Calculated properties

amorphous Hf95Ge5 oxide
functional: r2SCAN+rVV10
remark: a learned potential made the glass
minimum thermal conductivity κ_min at 300 K from the Cahill model: 0.90 W m-1 K-1
high-temperature minimum thermal conductivity (Cahill model): 0.99 W m-1 K-1
compressional wave velocity: 4.62 km s⁻¹
transverse sound velocity vt: 2.44 km s⁻¹